Computed values

Al7NAs6 [R3], Mg substituting for Al (site 1 of 3), 1 in 21 / RS-DDH (remark: doubtful) / net spin magnetic moment per cell: 1 μ_B
tetragonal KTlSe2 [I4/mcm], (101) face, slab thickness = 13.2 Å / TASK / ionisation energy: 5.06 eV
MgNi2Ga [P4/mmm] / MACE-MPA-0 (machine-learned potential) / polycrystalline shear modulus in the Voigt-Reuss-Hill approximation: 40.06 GPa / E_VRH: 107.0 GPa / C11: 126.8 GPa / C12: 106.1 GPa / C13: 94.67 GPa / C33: 134.8 GPa
cubic VCrFeSi [F-43m] / r2SCAN meta-GGA (remark: doubtful) / θD from the mean sound velocity: 642.7 K